{"formula": "Ag4In4Se5S3", "sg": "P1", "xc": "MACE-MPA-0 (machine-learned potential)", "transverse speed of sound in a polycrystal [km/s]": 1.563, "elastic Debye temperature [K]": 173.2}
{"formula": "NaSi5Ge", "sg": "Cmc21", "xc": "MACE-MPA-0 (machine-learned potential)", "remark": "doubtful: it relaxed to a cell whose proportions differ from the given one's by over 8%", "transverse speed of sound in a polycrystal [km/s]": 3.363, "elastic Debye temperature [K]": 412.3}
{"formula": "Ba3Cu6Si2Ge", "sg": "C2/m", "xc": "SevenNet-l3i5 (machine-learned potential)", "transverse speed of sound in a polycrystal [km/s]": 1.939, "elastic Debye temperature [K]": 231.2}
{"formula": "Ti5SeS3", "sg": "Cm", "xc": "PET-OMAD-S (machine-learned potential)", "transverse speed of sound in a polycrystal [km/s]": 3.447, "elastic Debye temperature [K]": 449.4}
{"formula": "CuAg3Ge4P4S4", "sg": "R3m", "xc": "DFT-PBEsol", "transverse speed of sound in a polycrystal [km/s]": 2.348, "elastic Debye temperature [K]": 287.1}
{"formula": "In4TaNb3O16 (indium tantalum niobium oxide)", "sg": "C2", "xc": "MACE-MPA-0 (machine-learned potential)", "transverse speed of sound in a polycrystal [km/s]": 3.030, "elastic Debye temperature [K]": 434.0}
{"formula": "Hf5TiSi6 (hafnium titanium silicide)", "sg": "C2", "xc": "DFT-r2SCAN", "transverse speed of sound in a polycrystal [km/s]": 3.300, "elastic Debye temperature [K]": 427.3}
{"formula": "intermetallic CoNi4", "sg": "R-3m", "xc": "DFT-PBEsol", "transverse speed of sound in a polycrystal [km/s]": 3.482, "elastic Debye temperature [K]": 530.1}
{"formula": "Ag4Cd2SnPbTe8", "sg": "Amm2", "xc": "SevenNet-l3i5 (machine-learned potential)", "transverse speed of sound in a polycrystal [km/s]": 1.273, "elastic Debye temperature [K]": 129.8}
{"formula": "CoPdZrSi2 (cobalt palladium zirconium silicide)", "sg": "F222", "xc": "DFT-PBEsol", "transverse speed of sound in a polycrystal [km/s]": 3.505, "elastic Debye temperature [K]": 479.8}
{"formula": "intermetallic FePt4Ni3", "sg": "I4/mmm", "xc": "DFT-PBEsol", "transverse speed of sound in a polycrystal [km/s]": 2.599, "elastic Debye temperature [K]": 367.9}
{"formula": "Cs2BaCdHgS4", "sg": "Cm", "xc": "PET-OMAD-S (machine-learned potential)", "transverse speed of sound in a polycrystal [km/s]": 1.541, "elastic Debye temperature [K]": 162.3}